Computed values

r²SCAN+rVV10 run on otherwise hydrogen-terminated Si(001) 2x1 surface, reaction SiHCl(g) → SiHCl* (addition to dangling bonds; the Si atom bridges the two sites) at the two atoms of one dimer (bare Si and bare Si), slab model with a 2.36 nm² lateral cell finished: zero-point correction to the reaction energy (from the separated reactants to the product) = 0.11 eV
r²SCAN+rVV10 run on H-terminated Si0.5Ge0.5(001)-(2×1) apart from the reaction site, pseudomorphically strained to Si (−2.0%), reaction Cl* + H* → HCl(g) (recombinative desorption) at neighbouring atoms of two dimers in one row (Ge-Cl and Ge-H), slab model with a 2.36 nm² lateral cell (remark: a state with two lone dangling bonds may have a lower, spin-polarized form; one random arrangement of the alloy) finished: zero-point correction to the reaction energy (to the separated products) = -0.06 eV
r²SCAN+rVV10 run on fluorinated alpha-Al2O3(0001), 15.3 F/nm², ligand transfer F* + SiCl2(CH3)2 → Cl* + SiFCl(CH3)2, which hands Cl to a top Al atom (originally bonded to 3 O and 3 F), periodic surface cell, 1.37 nm² in area (remark: a surface atom is also pulled from its site; the product has a lower form) finished: zero-point correction to the reaction energy (from the separated reactants to the separated products) = 0.00 eV
r²SCAN+rVV10 run on a-Si3N4 (NH2 areal density = 4.3 nm⁻², NH areal density = 4.3 nm⁻²), etch step (*N)2(*NH)Si(NH2) + HF(g) → (*N)2(*NH)SiF + NH3(g) (HF replacing NH2), Si center with Si-N distances of 1.71, 1.71, 1.81 and 1.85 Å before reaction, 1.71 Å bond cleaved, 1.16 nm² simulation cell (remark: its edge-sharing tetrahedra may be unusually reactive; one patch of a glass that a learned potential made; one site of one small amorphous model; other bonds change too; the surface is metastable, as it has a lower form) finished: zero-point correction to the reaction energy (from the separated reactants to the separated products) = 0.04 eV